1. ZrTiSi2 (P2_1/m, monoclinic), (010) face, 3.7 Å film: PBEsol surface formation energy 2.1 J/m2
2. B20 nickel monosilicide, (001) face, 4.5 Å film: PBEsol surface formation energy 1.2 J/m2
3. calcium nitride chloride (R-3m, rhombohedral), (11-20) face, 9.0 Å film: PBEsol surface formation energy 1.0 J/m2
4. FeNiB2 (Pmn2_1, orthorhombic), (010) face, 15.3 Å film: SevenNet-0 (machine-learned potential) surface formation energy 1.6 J/m2
5. TaNbWC3 (I4mm, tetragonal), (110) face, 8.8 Å film: MS2 (remark: doubtful: it includes the strain energy of another functional's geometry) surface formation energy 1.5 J/m2
6. C14 ZrAl2 (P63/mmc), (10-10) surface, 4.6 Å film: PBEsol surface formation energy 1.8 J/m2
7. Pb4SSe3 (P4/mmm, tetragonal), (110) face, 12.1 Å film: PBE (remark: doubtful: it includes the strain energy of another functional's geometry) surface formation energy 0.2 J/m2
8. CoPdGe2 (Pmn2_1, orthorhombic), (100) face, 8.5 Å film: PBEsol surface formation energy 1.7 J/m2
9. hafnium titanate (P2_12_12, orthorhombic), (010) face, 10.2 Å film: PBE (remark: doubtful: it includes the strain energy of another functional's geometry) surface formation energy 1.1 J/m2
10. orthorhombic copper diselenide, (100) face, 10.0 Å film: r2SCAN+rVV10 (remark: doubtful: it includes the strain energy of another functional's geometry) surface formation energy 0.7 J/m2
11. rutile titanium(IV) oxide, (100) face, 11.5 Å film: PBE surface formation energy 0.6 J/m2; vs observed: TiO2 (rutile, P42/mnm): mean surface energy 2.2 J/m² (calorimetry)
12. TiSi (Cmmm), (100) surface, 5.4 Å film: PET-MAD-S 1.6 (machine-learned potential) surface formation energy 1.8 J/m2
13. Ta (Im-3m), (110) surface, 13.9 Å film: PET-MAD-S 1.6 (machine-learned potential) surface formation energy 2.5 J/m2; vs observed: Ta (bcc, Im-3m): mean surface energy 2.9 J/m² (best value, extrapolated to 0 K)
14. Ta2NbC3 (P-3m1, trigonal), (10-10) face, 8.2 Å film: PBE surface formation energy 3.2 J/m2
15. TaNbN2 (P-6m2, hexagonal), (11-20) face, 8.9 Å film: PBE (remark: doubtful: it includes the strain energy of another functional's geometry) surface formation energy 2.8 J/m2
16. carborundum (Cm, monoclinic), (010) face, 5.8 Å film: RPBE (remark: doubtful: it includes the strain energy of another functional's geometry) surface formation energy 0.2 J/m2; vs observed: SiC (hexagonal, P63mc): mean surface energy 3 J/m²
17. SrCu2O3 (Pmmn, orthorhombic), (100) face, 7.9 Å film: PBE+D3 (remark: doubtful: it includes the strain energy of another functional's geometry) surface formation energy 1.0 J/m2
18. VTaC2 (P4/mmm, tetragonal), (110) face, 6.5 Å film: LDA (remark: doubtful: it includes the strain energy of another functional's geometry) surface formation energy 2.0 J/m2
19. Cs2CuNbSe4 (Fddd, orthorhombic), (100) face, 7.2 Å film: SevenNet-l3i5+D3(BJ) (machine-learned potential) surface formation energy 0.8 J/m2
20. titanium(III) nitride, (001) face, 14.9 Å film: MEAM (force field) surface formation energy 1.8 J/m2
21. VAu4 (I4/m, tetragonal), (110) face, 13.8 Å film: PBE surface formation energy 1.0 J/m2
22. 2H-zinc(II) sulfide, (11-20) face, 5.8 Å film: MACE-MPA-0 (machine-learned potential) surface formation energy 0.4 J/m2
23. MnPd2Li (Fm-3m, cubic), (110) face, 6.4 Å film: SevenNet-0 (machine-learned potential) surface formation energy 1.0 J/m2
24. Bi4S3Te3 (Cm), (010) surface, 6.3 Å film: LDA (remark: doubtful: it includes the strain energy of another functional's geometry) surface formation energy 0.7 J/m2
25. CuPt-type InGaP2, (11-20) face, 4.1 Å film: MACE-MPA-0 (machine-learned potential) surface formation energy 0.5 J/m2
26. rhombohedral elemental bismuth, (0001) face, 11.5 Å film: PET-MAD-S 1.6 (machine-learned potential) surface formation energy 0.2 J/m2; vs observed: Bi (phase not stated): mean surface energy 0.55 J/m² (523 K)
27. Ca2CuO3 (Immm), (001) surface, 18.1 Å film: r2SCAN+D3(BJ) (remark: doubtful: it includes the strain energy of another functional's geometry) surface formation energy 1.2 J/m2
28. Ag2CuSn (Pmn2_1, orthorhombic), (100) face, 9.2 Å film: LDA (remark: doubtful: it includes the strain energy of another functional's geometry) surface formation energy 0.9 J/m2
29. FeCo3 (P2/m, monoclinic), (100) face, 8.4 Å film: PBEsol surface formation energy 2.9 J/m2
30. NiAuCu2In2 (P3m1, trigonal), (11-20) face, 8.8 Å film: MACE-MPA-0 (machine-learned potential) surface formation energy 0.7 J/m2
31. AlB2-type tantalum diboride (P6/mmm, hexagonal), (11-20) face, 6.2 Å film: rSCAN (remark: doubtful: it includes the strain energy of another functional's geometry) surface formation energy 2.4 J/m2
32. AlInO3 (R3c, rhombohedral), (11-20) face, 7.7 Å film: PBEsol surface formation energy 1.4 J/m2